{"formula": "ordered PtI1.25Br0.75", "sg": "P1, triclinic", "xc": "r²SCAN", "εs": 7.4}